DFT results

With PBEsol, we obtain for zinc in an interstitial position in HfZrO₄ (space group Pc) (an ordered alloy, in the lowest form on its migration path) (remark: a rival form or path lies close; not checked against measurements) a trace of the relaxation volume tensor for q = +2, EF at the VBM of 11.1 Å3 and a relaxation volume in charge state +2 with the Fermi level at the conduction band minimum of 15.6 Å3.